## NiAs-type MgTe [P63/mmc], (10-10) surface, 14.5 Å film
HSE06 results
electron affinity: 4.19 eV

## Fe3Co2Ni [P4/mmm], neutral Fe vacancy (next to 8 Co and 6 Fe), 24-atom cell
PBEsol results
density of states within about 0.4 eV of the Fermi level: 0.878 states/eV per atom
spin polarisation near the Fermi level: -63.97 %
net spin moment of the cell: 46.7 μB
largest spin moment on one atom: 2.749 μB

## trigonal MgZn3O4 [P3m1], V_Mg⁰ defect, 32-atom supercell, elemental reference states
SevenNet-l3i5 (machine-learned potential) results
formation energy: 7.86 eV

## alpha-cristobalite-like CO2 [P41212], (100) surface, 4.0 Å film
PBEsol results
calculated smallest direct gap: 4.742 eV

## delafossite copper aluminum oxide [R-3m], Ge_Al defect, 1 out of 7
PBEsol+D3(BJ) results
remark: doubtful: it includes the strain energy of another functional's geometry
substitution energy: 5.30 eV

## GeSc2Te3S [Imm2]
MACE-MPA-0 (machine-learned potential) results
highest zone-centre vibration of the computed cell: 286.8 cm⁻¹

## cubic AgSn2 [Fm-3m], Ga_Sn defect, 1 out of 16
rev-vdW-DF2 results
remark: doubtful
density of states within about 0.4 eV of the Fermi level: 0.478 states/eV per atom

## monoclinic In2GaAs3 [Cm], V_In⁰ defect (site 3 of 4), 36-atom supercell, elemental reference states
PBE results
formation energy: 2.95 eV

## orthorhombic NbIrGe (010) [Pnma], 5.9 Å thick film
PBE results
calculated band gap: 0.00 eV

## rhombohedral YSc2In2N5 [R-3m], V_Sc⁰ defect, 30 atoms per supercell
PBEsol results
mean outward shift of the defect site's first shell of neighbours: 0.169 Å
largest shift of a host atom: 0.185 Å

## AuAg2 [P-3m1], (0001) surface, 14.5 Å film
PBEsol results
density of states within about 0.2 eV of the Fermi level: 0.296 states/eV per atom

## cubic strontium disilicide [P4_332], Sb_Si defect, 1 out of 16
r2SCAN results
remark: doubtful: it includes the strain energy of another functional's geometry
substitution energy: 0.35 eV

## cubic Fe5Co3 [Im-3m], V_Co⁰ defect, 32 atoms per supercell
PBEsol results
spin polarisation near the Fermi level: -32.85 %
net spin moment of the cell: 70.89 μB
largest spin moment on one atom: 2.699 μB

## tetragonal RbTl2Bi [I4/mmm], V_Rb⁰ defect, biaxially strained by -0.8% in the (001) plane, cell of 32 atoms
PBEsol results
density of states within about 0.4 eV of the Fermi level: 0.265 states/eV per atom

## monoclinic lutetium pyrosilicate [C2/m]
PBE results
formation energy: -3.29 eV per atom

## trigonal FeCo2 (11-20) [P-3m1], 6.2 Å thick film
PET-OMat-S (machine-learned potential) results
surface energy: 2.47 J/m²